formula & method & remark & molybdenum self-interstitial migration barrier, [33-1] direction [eV] \\
\hline
Mo self-diffusion along the Σ19 (116)[1-10] symmetric tilt grain boundary in bcc Mo & r2SCAN meta-GGA & this method missed its lab check; may depend on the cell's width & 2.72 \\